crystal, symmetry, case, functional, computed electronic band gap [eV], experimental value
TiO2, No. 62, "(010) face, film thickness 7.5 Å", GGA-PBEsol, 3.4, "bulk TiO2 (anatase, I41/amd): band gap = 3.23 eV"